| Crystal | Symmetry | Case | Method | Remark | Result |
|---|---|---|---|---|---|
| fluorinated monoclinic HfO2(001), with 7.6 bridging F per nm² | - | surface Hf atom (bonded to 4 O and 2 F, and to Cl of the adsorbate; 1.0 Å below the adsorbate-free surface's top heavy atom) beside intact adsorbed ZrCl4, coverage 0.95 per nm² | HSE06 ΔSCF on r2SCAN+rVV10 geometries | its lab check passed, but had no case like this; one of several forms of this termination; the surface is metastable, as it has a lower form; its calibration, in a metal, may not carry over; less sure for a transition metal in a compound | binding energy E_b of the hafnium 4f7/2 level with respect to the vacuum level of the surface without adsorbates (calibrated to one measured line) 22.65 eV |
| CuPd | Pm-3m, cubic | tensile axis ∥ [100], all other σ_ij = 0 | DFT-r2SCAN | past the first instability in r2SCAN | length of the most stretched Cu–Cu bond at 3.1% tensile strain 3.073 Å; length of the most stretched Cu–Cu bond at 3.8% tensile strain 3.092 Å; length of the most stretched Cu–Cu bond at 4.4% tensile strain 3.110 Å; length of the most stretched Cu–Cu bond at 5% tensile strain 3.129 Å; length of the most stretched Cu–Cu bond at 5.6% tensile strain 3.148 Å; length of the most stretched Cu–Cu bond at 6.2% tensile strain 3.166 Å |
| initially bare m-WO3(001) after adsorption of 3.7 HCl/nm² | - | 1.08 nm² surface cell | r2SCAN+rVV10 | - | broken backbonds per supercell 0 |
| amorphous form of InGaZnO4 | - | Zn atom (bonded to 5 O; 3.87 Å from the defect) at an O vacancy (charge +2; the missing O was bonded to 1 In, 1 Ga and 2 Zn; nearest metals Zn at 1.9 Å, Ga at 2.0 Å, Zn at 2.4 Å, In at 2.5 Å and Ga at 3.2 Å) | LAK on r2SCAN geometries | such values missed their lab check; a learned potential made the glass | ⁶⁷Zn quadrupole coupling constant (C_Q) 12.3 MHz |
| OH-terminated α-cristobalite SiO2(101) with 4.9 single Si-OH groups per nm² | - | band of the O-H stretch of hydrogen-bonded OH bonded to Si (one mode per cell) at the reacting site after the step Zr-O-H* + HfCl4 → Zr-O-HfCl3* + HCl (earlier: ZrCl4 binds at O-H and loses Cl as HCl, then H2O replaces the grafted group's Cl with OH, releasing HCl (three times)), cell area 1.6 nm² | DFT-PBEsol | such values missed their lab check in r2SCAN+rVV10; the product may have lower forms | vibrational frequency in the harmonic approximation 3300 1/cm |
| bare Co(0001) | - | ordered monolayer of the thiol C11H22S (R-SH → RS* + ½ H2, R = undec-10-enyl), 5.44 molecules per nm², 2 per cell | rev-vdW-DF2 | this kind of calculation missed its lab check; such changes were mostly too negative | work function change upon coating -1.37 eV |
| bimolecular gas-phase exchange RuF5 + SiH2I2 → RuF4I + SiH2FI | - | - | PBE0-D3(BJ)//ωB97X-D3(BJ) | not checked against measurements; DFT didn't confirm the whole path | transition-state enthalpy at 298 K relative to the separated reactants, quartet path, step 3 of 3 -43.5 kJ/mol |
| Be interstitial in a-Ta39Al14N47 | - | relaxation started from the biggest holes in the network, averaged over sites | PBEsol on r2SCAN geometries | the same calculation in r2SCAN missed its lab check; a learned potential made the glass; single hops understate the barrier to diffusion | activation energy of the lowest-barrier elementary jump 0.96 eV; E_sol at the TS of the minimum-barrier hop (vs. bulk Be) 1.20 eV |
| Al vacancy near the SiO2/polar-Al0.25Ga0.75N interfaces | - | interface 1 (SiO2 against metal-polar (0001) Al0.25Ga0.75N), 5.9 Å into Al0.25Ga0.75N, bonded to 4 N | DFT-HSE06 | one site in one model; not converged with the cell's size; an unsure charge correction; this method missed its lab check | position of the vertical -1 → -2 level above the top of the valence band of Al0.25Ga0.75N 2.34 eV; E_relax after vertical transition (-1 → -2) 0.69 eV; position of the vertical -2 → -1 level above the top of the valence band of Al0.25Ga0.75N 1.02 eV; E_relax after vertical transition (-2 → -1) 0.63 eV; mass-weighted displacement ΔQ between charge states -1 and -2 2.5 amu^½ Å |
| loss of one CH3CH(CH2)CH3 ligand from Al(CH3CH(CH2)CH3)2Cl* to form Al(CH3CH(CH2)CH3)Cl* and CH3CH(CH2)CH3* on aluminum-terminated Ni2Al3(10-11) | - | - | harmonic transition-state theory on rev-vdW-DF2 | this method missed its lab check on barriers | log10 k_f(200 °C) in s⁻¹ 8.2; log10 k_f(300 °C) in s⁻¹ 9.0; log10 k_f(400 °C) in s⁻¹ 9.5; log10 of the backward rate constant in site⁻¹ s⁻¹ at 300 °C and unit coverages 5.5; log10 γ at 300 °C, γ = reaction probability per gas-surface collision 0.0 |
| amorphous indium gallium zinc oxide with an atomic ratio of In:Ga:Zn = 1:4:1 | - | O atom (neighbours Ga at 1.86 Å (which has 5 O), Ga at 1.89 Å (5 O), In at 2.11 Å (5 O)), defect-free, melt-quenched sample 7, broadened by 1 eV, energy scale aligned to the experimental peak of ZnO | r2SCAN with a full core hole | such values missed their lab check; a learned potential made the glass | X-ray absorption onset E_onset at the O K edge (0.25 Mb criterion) 532.02 eV; E_centroid (O K-edge XAS, 528–548 eV) 538.71 eV; energy position of peak 1 of 2 in the O K-edge X-ray absorption near-edge structure 534.9 eV; O K-edge absorption peak energy (2nd of 2 peaks) 538.9 eV |
| sinoite (Si2N2O) | - | zinc interstitial, in the energetically most favorable arrangement on its migration route | DFT-HSE06 | not checked against measurements | lowest principal value of the force dipole tensor at defect charge q = +2, Fermi level at the top of the valence band (positive when it dilates the crystal) -13.5 eV; middle of the three eigenvalues of the elastic dipole P, charge state q = +2, Fermi level pinned at the VBM, P > 0 for expansion -12.6 eV; largest eigenvalue of the defect force-dipole tensor at charge +2, with the Fermi level at the valence band edge (positive when the defect expands the lattice) -10.6 eV |